DFT results

perovskite LaLuO3, (111) film at -2% biaxial strain, space group P21/c by DFT-PBEsol (remark: not checked against measurements) → elastic strain energy relative to the stress-free state 37.0 meV per formula unit, mean of the two in-plane principal stresses (tension taken as positive) -4.5 GPa
RP-structured Ba₄Zr₃O₁₀, (001)-oriented film, biaxial strain +2%, space group Cmce (No. 64) by DFT-PBEsol (remark: not checked against measurements; its symmetry isn't settled) → elastic strain energy relative to the stress-free state 182.1 meV per formula unit, mean of the two in-plane principal stresses (tension taken as positive) 5.3 GPa
Ruddlesden-Popper Sr4Zr3O10, (001) film at +2% biaxial strain, space group P21/c by DFT-PBEsol (remark: not checked against measurements; the Ruddlesden-Popper cell can't hold tilts that may lower it) → elastic strain energy relative to the stress-free state 146.9 meV per formula unit, mean of the two in-plane principal stresses (tension taken as positive) 4.8 GPa